DFT results

At the LAK on r2SCAN geometries level, an In atom (with a share of the trapped electrons; neighbours O at 2.11, 2.15, 2.17 and 2.23 Å; nearest metal In at 2.93 Å; 2.76 Å from the defect) at interstitial H (charge -1; as a hydroxyl; nearest metals In at 2.5 Å, In at 2.7 Å, In at 2.8 Å, Ga at 2.8 Å and Ga at 2.9 Å) in amorphous oxide with a metal composition of In:Ga:Zn = 10:1:1 (remark: such values missed their lab check, which had only other elements; a learned potential made the glass; it may ionize in a larger cell; metals trap two of the electrons, and in HSE06 such forms are almost never as stable as charge +1) shows a ¹¹⁵In quadrupolar coupling constant C_Q of -161 MHz and a η (EFG) of 0.79. At the LAK on r2SCAN geometries level, an In atom (bonded to 5 O; to 4 O without the defect; 1.99 Å from the defect) at an O vacancy (charge +2; the missing O was bonded to 1 In and 2 Ga; nearest metals Ga at 1.9 Å, In at 2.0 Å, Ga at 2.2 Å, In at 2.9 Å and Ga at 3.6 Å) in amorphous oxide with a metal composition of In:Ga:Zn = 2:3:1 (remark: such values missed their lab check, which had only other elements; a learned potential made the glass; includes a lasting rearrangement of the glass; the sign means little, as η is near 1) shows a ¹¹⁵In quadrupolar coupling constant C_Q of 200 MHz.